DFT results

| Formula | System | Functional | Remark | Formation energy at the electrode's Fermi level (against N2 molecules and O2 molecules) [eV] |
|---|---|---|---|---|
| substitutional N on the O site in a W(110)/monoclinic HfO₂(010)/W(110) stack with 5.6 excess O atoms per nm² | 9.0 Å from the electrode's outer plane at interface 1, in the monoclinic HfO2, at a site bonded to 3 Hf, 9.4×10¹³ per cm² | LAK | one site in one model; the defect moves or rebonds away from this site; includes a wider rearrangement of the stack; not checked against measurements | 3.80 |